Simulation summary

Formula  Space group  Method  Mean first-shell distance ⟨R⟩ for the Br site [angstrom]
C6Br6  P21/c  r²SCAN+D3(BJ)  1.881